Computed values

copper (Cu) [Fm-3m], random substitution of copper by magnesium, concentration of 12.0 per 100 host sites; PBEsol; closest Mg···Mg contact 2.64 Å; minimum interatomic distance r_min for Mg-Cu pairs 2.48 Å; closest Cu···Cu contact 2.42 Å